Formula & Symmetry & Theory & Remark & Result \\
\hline
Sn3Te4 & R-3m & HSE06+D3 & without scattering by electrons; metallic, and in good metals electrons carry most of the heat; the lattice part leaves out scattering by electrons, so may be too high & 300 K lattice thermal conductivity (LTC) along a from the Peierls–Boltzmann equation using HSE06 2.54 W m-1 K-1; κ$_{ph}$,b (300 K, HSE06 BTE) 2.54 W m-1 K-1; lattice thermal conductivity along the c axis at 300 K (BTE, HSE06) 1.20 W m-1 K-1; κ$_{ph}$ at 300 K along the most thermally conductive direction, from the BTE at the HSE06 level 2.54 W m-1 K-1; isotopically pure mean κ$_{L}$ at 300 K (HSE06, BTE) 2.12 W m-1 K-1 \\
CuZn$_{2}$AlS$_{4}$ & #121 & HSE06 hybrid DFT & - & 300 K lattice thermal conductivity (LTC) along a from the Peierls–Boltzmann equation using HSE06 10.86 W m-1 K-1; κ$_{ph}$,b (300 K, HSE06 BTE) 10.86 W m-1 K-1; lattice thermal conductivity along the c axis at 300 K (BTE, HSE06) 11.52 W m-1 K-1; Λ at κ$_{cum}$/κ$_{L}$ = 0.5 (HSE06 phonon BTE, 300 K) 239.6 nm; isotopically pure mean κ$_{L}$ at 300 K (HSE06, BTE) 11.21 W m-1 K-1; 4ph share of heat-carrying phonon scattering at T = 300 K in HSE06 13.1 % \\
CaPbTi$_{2}$O$_{6}$ & #38 & HSE06 hybrid DFT & - & 300 K lattice thermal conductivity (LTC) along a from the Peierls–Boltzmann equation using HSE06 4.93 W m-1 K-1; κ$_{ph}$,b (300 K, HSE06 BTE) 4.21 W m-1 K-1; lattice thermal conductivity along the c axis at 300 K (BTE, HSE06) 2.68 W m-1 K-1; Λ at κ$_{cum}$/κ$_{L}$ = 0.5 (HSE06 phonon BTE, 300 K) 11.2 nm; isotopically pure mean κ$_{L}$ at 300 K (HSE06, BTE) 3.95 W m-1 K-1; four-phonon scattering fraction for heat-carrying phonons at 300 K (BTE, HSE06) 7.2 % \\
BaMg$_{2}$Sb$_{2}$ & #164 & HSE06 hybrid DFT & - & 300 K lattice thermal conductivity (LTC) along a from the Peierls–Boltzmann equation using HSE06 6.27 W m-1 K-1; κ$_{ph}$,b (300 K, HSE06 BTE) 6.27 W m-1 K-1; lattice thermal conductivity along the c axis at 300 K (BTE, HSE06) 5.70 W m-1 K-1; Λ at κ$_{cum}$/κ$_{L}$ = 0.5 (HSE06 phonon BTE, 300 K) 40.8 nm; isotopically pure mean κ$_{L}$ at 300 K (HSE06, BTE) 6.19 W m-1 K-1; four-phonon scattering fraction for heat-carrying phonons at 300 K (BTE, HSE06) 13.4 % \\